DFT results

Within DFT (PBEsol), ordered W0.625Mo0.375 (R32, rhombohedral) is found to have a lowest optical-branch frequency at the BZ center (negative for an imaginary mode) of 107.1 cm^-1, a phonon-induced electrical resistivity parallel to the basal plane at 300 K of 16.75 μΩ·cm, an e-ph resistivity at 300 K (I ∥ c) of 16.67 μΩ·cm, an electron-phonon coupling parameter of 0.318 and a mean free path le of conduction electrons at 300 K of 8.568 nm.
Within HSE06 hybrid DFT, antifluorite Na2O (uniaxial strain ε = -3% along [001]) is found to have a calculated electronic band gap of 3.46 eV.
Zr2CN (P4/mmm, tetragonal) was studied in DFT-LDA, where its atomic volume equals 12.0 A^3/atom.
Li3In2 (R-3m, rhombohedral) (+3% [1-100]/[0001] shear strain) was studied in DFT-LDA, where its density of electronic states g(E) within roughly 0.2 eV on either side of the Fermi level equals 0.210 states/eV per atom.
WC-type TaN was studied in DFT (PBEsol), where its lowest optical-branch frequency at the BZ center (negative for an imaginary mode) equals 532.6 cm^-1.
Within DFT (PBEsol), Cu3Au-type Ag3Au is found to have a compression modulus of 133 GPa.
Within r2SCAN meta-GGA, RuCuTi2 (P4/mmm) is found to have an orientationally averaged ρλ figure of merit of 9.239 10⁻¹⁶ Ω m², an in-plane ρ0 × λ (⊥ c) of 9.938 10⁻¹⁶ Ω m², a ρλ figure of merit for c-axis transport of 8.099 10⁻¹⁶ Ω m², a Poisson's ratio (Voigt–Reuss–Hill average) of 0.326, an isotropic aggregate VP of 6.032 km s⁻¹ and a transverse elastic wave velocity in the polycrystal of 3.064 km s⁻¹.
LaInGe (P63/mmc, hexagonal) was studied in DFT (PBEsol), where its compression modulus equals 64 GPa.
Within DFT-LDA, ordered AlP0.5As0.5 (I-42d, tetragonal) is found to have a directionally averaged hole effective mass (harmonic mean) of 0.288 mₑ, an isotropic shear modulus μ (Hill approximation) of 44.29 GPa, an E_Hill of 112.7 GPa, a stiffness matrix element C11 of 122.6 GPa and a stiffness matrix element C12 of 62.63 GPa.
alpha-Zr (P63/mmc) (-1.2% uniaxial strain along [11-20]) was studied in DFT (PBEsol) (remark: doubtful: the k-mesh, or the interpolation on it, may be too coarse), where its electron-phonon coupling parameter equals 0.749. In the lab, unstrained Zr (P63/mmc) shows an electron–phonon coupling constant of 0.41 (empirical value).
half-Heusler YNiBi was studied in WC, where its atomic volume equals 21.8 A^3/atom.
BAl3As4 (R3m, rhombohedral) was studied in TPSS, where its calculated electronic band gap equals 0.45 eV.
B2 RuAl (P = 12 GPa) was studied in PET-OMAD-S (machine-learned potential), where its isotropic aggregate VP equals 6.976 km s⁻¹, its transverse elastic wave velocity in the polycrystal equals 3.711 km s⁻¹ and its Debye characteristic temperature from elastic data equals 532.2 K.
Within GLLB-SC, zinc-blende GaP is found to have a calculated minimum direct energy gap of 3.022 eV. Measurements on it find a smallest direct gap of 2.88 eV.
NaCl-type ScSe was studied in DFT (PBEsol), where its formation energy equals -1.67 eV per atom.
Within PBE+D3(BJ), CdCl2 (R-3m) (+1.6% uniaxial strain along [11-20]) is found to have a lattice parameter c of 17.37 Å, a density of 4.037 g/cm³, an average nearest-neighbor distance of 2.642 Å, a minimum distance from Cd to its nearest neighbors of 2.642 Å, a distance from Cd to its farthest first-shell neighbor of 2.667 Å and an average strain perpendicular to the loading direction of -0.537 %. In the lab, unstrained CdCl2 (hexagonal, R-3m) shows a = 3.854, c = 17.46 Å. In the lab, unstrained CdCl2 (rhombohedral, R-3m) shows a density of 4.08 g/cm³ (298 K).